formula & symmetry & system & method & calculated band gap [eV] \\
\hline
C1 Ge3(100) slab & No. 44 & 9.3 Å thick layer & r2SCAN & 0.00 \\
V8 W1(101) slab & No. 139 & 5.7 Å thick layer & HSE06 & 0.00 \\